C2 Ge3 (I-4m2), Ge-site In (site 1 of 4), 3.33% In / GGA-PBEsol / average DOS within approximately ±0.4 eV of the Fermi level 0.109 states/eV per atom
clinopyroxene SrCoGe2O6 / rigid-ion Morse (force field) / softest optical mode frequency at q = 0 (negative if unstable) 75.41 cm⁻¹
ScVO3 (Pnma) / HSE (remark: doubtful) / calculated largest Eg near the Fermi energy 2.439 eV
Al7 As5 Sb2 (R3m), Al-site In (site 7 of 7), 1 in 21 / r²SCAN / lattice constant a 4.128 Å / unit-cell edge length c 70.93 Å / average distance from the dopant site to its 4 nearest neighbors 2.684 Å / volume change per atom 0.966 %
Ca2 Mg1 Se3(100) surface (Immm), 6.1 Å film / r²SCAN / electron affinity (EA) 3.37 eV
Bi1 Nb1 Ti2 Zr4 (Amm2) / HSE / atomic volume 21.1 Å3/atom
Cs2 K1 Rb1 Se5 Te1 (Cm) / optPBE-vdW / calculated electronic band gap 0.82 eV
As6 Cd1 Ga2 In5 Sb2 (Cm), far pair / r²SCAN (remark: doubtful) / defect–defect interaction energy (negative if attractive) 0.018 eV
Pd4Pt4In (I4/mmm) / AM05 / average DOS within approximately ±0.4 eV of the Fermi level 1.050 states/eV per atom
Fe1 Ir2 W1(100) surface (I4/mmm), 7.7 Å film / PBEsol+DMFT / largest persistent d-electron local moment in the paramagnet 2.335 μB / maximum instantaneous local moment of a d shell 2.623 μB
Cu1 Sc6 Te2 (P-62m), Te-site S, 1 in 6 / r²SCAN / substitutional energy -0.44 eV
CuClI (P-1) / HSE (remark: doubtful: the run may have ended in a false, metastable or unconverged electronic or spin state) / average DOS within approximately ±0.2 eV of the Fermi level 0.382 states/eV per atom
Se1 Te3 W2, Te-site Cl (site 1 of 3) in a sheet, 1 in 18 / HSE / calculated largest Eg near the Fermi energy 1.268 eV / calculated energy gap between occupied and unoccupied states 0.000 eV
As2 Ir1 Sc6(10-10) surface (P-62m), 12.6 Å film / BEEF-vdW / average DOS within approximately ±0.2 eV of the Fermi level 1.176 states/eV per atom
MoP2 (molybdenum diphosphide) (Cmc21), Mo-site Pd, 1 in 12 / r²SCAN-L (remark: doubtful: it includes the strain energy of another functional's geometry) / substitutional energy 2.19 eV
Cs2 F6 Ru1 Tl1(110) surface (Fm-3m), 6.5 Å film / PET-OMat-S (machine-learned potential) / E_surf 0.16 J m-2
tetragonal rutile vanadium dioxide(100) surface, 9.1 Å film / r²SCAN / work function φ 5.97 eV [experiment: VO2 (P21/c): work function = 4.81 eV]
Ga8 S5 Se3 (P1), neutral Ga vacancy (site 3 of 8), 32-atom cell, from the pure elements / MS2 (remark: doubtful: it includes the strain energy of another functional's geometry) / formation energy 2.50 eV
phi-AgIn2 (I4/mcm) / PBEsol+SOC / average DOS within approximately ±0.4 eV of the Fermi level 0.387 states/eV per atom
Mg1 Sc1 Y2(110) surface (P4mm), 9.9 Å film / r²SCAN / average DOS within approximately ±0.2 eV of the Fermi level 1.559 states/eV per atom
C1 La2 N1 Ni4 Sb2 (C2/m) / BEEF-vdW / calculated electronic band gap 0.00 eV
Ta5Mo3 (C2/m), (010) surface, 8.0 Å film / GGA-PBEsol / work function φ 3.96 eV
S1 Sb4 Te5, free-standing 2D crystal / DFT-LDA / electron affinity (EA) 4.55 eV
Sr3Pt4Ge2 (C2/m), La substituting for Sr (12-fold site), 1 in 9 / r²SCAN / average DOS within approximately ±0.4 eV of the Fermi level 0.406 states/eV per atom